compound; system; method; remark; oxygen-17 quadrupolar coupling C_Q [MHz]
amorphous InGaZnO4 (cooled at 270 K/ps); "O atom (bonded to 2 In and 1 Ga; to 3 In and 1 Ga without the defect; 2.78 Å from the defect) at interstitial H (charge +1; as a hydroxyl; nearest metals Ga at 2.4 Å, Ga at 2.6 Å, In at 2.7 Å, In at 2.8 Å and Ga at 2.9 Å)"; LAK on r2SCAN geometries; "such values missed their lab check; a learned potential made the glass"; 2.82